First-principles data

Ni at the Σ19 (331) symmetric tilt boundary about the [1-10] axis in fcc Cu (one solute per 1.11 nm² of boundary area) was studied in r2SCAN (remark: not checked against measurements), where its surface segregation energy from a substitutional site in bulk Cu, solute at its most stable site on either fracture surface (negative if bound) equals 0.04 eV.
Within r2SCAN, Be at the Cu(111)/TiN(111) coincidence interface with N-terminated TiN (area per solute 0.66 nm², supercell with 4:3 surface cells, rotation angle 30°, in-plane strains in TiN of -2.4% and -2.4%) (remark: not checked against measurements; an idealized interface, with no sites tried inside the TiN) is found to have a solute free-surface segregation energy, TiN fracture surface vs bulk Cu substitutional site (negative if favourable) of -2.70 eV.